Computed values

1. fluorinated bixbyite In2O3(111), with 3.4 bridging F per nm², after replacing 1.7 O per nm² by 2 F each, reaction O(surface) + 2 HF(g) → 2 F(surface) + H2O(g), 1.78 nm² cell: r²SCAN+rVV10 (remark: not checked against measurements) mean ΔE_rxn from zero up to this coverage -1.58 eV, mean ΔE_rxn from 1.1 nm⁻² up to this coverage -1.62 eV